RPBE on r2SCAN geometries gives vacancy-mediated calcium diffusion in TaN [No. 187] (on Ta's site, paired with a vacancy of Ta) (remark: not checked against measurements; a structure wasn't relaxed in its final electronic state) a solute-vacancy binding energy (positive if they attract) of 0.91 eV.
HSE06 gives zirconium-site germanium complexed with an oxygen vacancy (Ge_Zr–V_O) in m-ZrO2 (charge +1, spin 1/2, on the O site with 3 Zr at a mean 2.09 Å, about C1 symmetry, nucleus: Zr with 7 O at 2.06 to 2.28 Å, 3.72 Å from the atom with the most spin) (remark: this charge is never the stable one; the isotropic part lacks core polarization) an axial ⁹¹Zr hyperfine coupling b (A∥ = a + 2b) of -0.69 MHz.